Calculated properties

Q: What does r²SCAN give for a-Al–Y–O (30 at.% Al, 10 at.% Y and 60 at.% O) (remark: a learned potential made the glass)?
A: The DC dielectric constant is 11.3.

Q: What does r²SCAN give for amorphous Ta80Ti20 oxide (remark: a learned potential made the glass)?
A: The DC dielectric constant is 18.3.

Task: estimate the r²SCAN result for amorphous Ge35S50Te15 (remark: a learned potential made the glass).
Answer: DC dielectric constant 9.58

Task: estimate the r²SCAN result for amorphous B54Si46 oxynitride with 11% N (remark: a learned potential made the glass).
Answer: DC dielectric constant 3.91

Q: What does r²SCAN give for a-GaGeSe (atomic ratio Ga:Ge:Se = 8:28:64) (remark: a learned potential made the glass)?
A: The DC dielectric constant is 9.48.

Q: What does r²SCAN give for amorphous Si75Al10Ti9B6 oxide (remark: a learned potential made the glass)?
A: The DC dielectric constant is 4.54.

Task: estimate the r²SCAN result for a-La–Mg–O (24.9 at.% La, 18.8 at.% Mg and 56.2 at.% O) (remark: a learned potential made the glass).
Answer: DC dielectric constant 21.4

Task: estimate the r²SCAN result for amorphous Zr48Al31Hf21 oxide (remark: a learned potential made the glass).
Answer: DC dielectric constant 17.2

Q: What does r²SCAN give for a-Si–Ca–Al–O–N (23.3 at.% Si, 15.8 at.% Ca, 4.8 at.% Al, 29.2 at.% O and 26.9 at.% N) (remark: a learned potential made the glass)?
A: The DC dielectric constant is 10.2.

Task: estimate the r²SCAN result for amorphous Zr oxynitride with 49% N (remark: a learned potential made the glass).
Answer: DC dielectric constant 28.2

Task: estimate the r²SCAN result for amorphous In71Ga16Zn13 oxide (remark: a learned potential made the glass).
Answer: DC dielectric constant 15.5

Q: What does r²SCAN give for a-SbSeS (atomic ratio Sb:Se:S = 9:40:51) (remark: a learned potential made the glass)?
A: The DC dielectric constant is 8.32.

Q: What does r²SCAN give for amorphous Si28Ge15Sb9Se48 (remark: a learned potential made the glass)?
A: The DC dielectric constant is 11.1.

Q: What does r²SCAN give for a-Si–B–Al–O–N (26 at.% Si, 9 at.% B, 2.6 at.% Al, 48 at.% O and 14.3 at.% N) (remark: a learned potential made the glass)?
A: The DC dielectric constant is 4.54.

Q: What does r²SCAN give for a-Hf–Ge–Al–O (22.9 at.% Hf, 8.4 at.% Ge, 2.4 at.% Al and 66.3 at.% O) (remark: a learned potential made the glass)?
A: The DC dielectric constant is 15.0.

Q: What does r²SCAN give for a-Si–Mg–O–N (24.5 at.% Si, 19.3 at.% Mg, 32 at.% O and 24.2 at.% N) (remark: a learned potential made the glass)?
A: The DC dielectric constant is 8.72.

Task: estimate the r²SCAN result for a-GeTeS (atomic ratio Ge:Te:S = 35:40:25) (remark: a learned potential made the glass).
Answer: DC dielectric constant 17.0

Q: What does r²SCAN give for a-Sn–In–Al–Ga–O (12.4 at.% Sn, 9.8 at.% In, 9 at.% Al, 6.4 at.% Ga and 62.5 at.% O) (remark: a learned potential made the glass)?
A: The DC dielectric constant is 13.4.

Task: estimate the r²SCAN result for a-Hf–Zr–O–N (20.2 at.% Hf, 15.3 at.% Zr, 51.6 at.% O and 12.9 at.% N) (remark: a learned potential made the glass).
Answer: DC dielectric constant 23.5

Q: What does r²SCAN give for amorphous As29In12Se59 (remark: a learned potential made the glass)?
A: The DC dielectric constant is 15.7.

Q: What does r²SCAN give for a-Zr–Al–Si–O (21.3 at.% Zr, 9.4 at.% Al, 4.2 at.% Si and 65.1 at.% O) (remark: a learned potential made the glass)?
A: The DC dielectric constant is 15.3.

Q: What does r²SCAN give for a-Nb–Ti–O (22.7 at.% Nb, 6.8 at.% Ti and 70.5 at.% O) (remark: a learned potential made the glass)?
A: The DC dielectric constant is 25.4.

Q: What does r²SCAN give for a-Zn–In–Sn–O (19.7 at.% Zn, 11.7 at.% In, 10.5 at.% Sn and 58.2 at.% O) (remark: a learned potential made the glass)?
A: The DC dielectric constant is 14.0.

Task: estimate the r²SCAN result for a-La–Sc–Al–O (18.8 at.% La, 12 at.% Sc, 9.2 at.% Al and 60 at.% O) (remark: a learned potential made the glass).
Answer: DC dielectric constant 21.1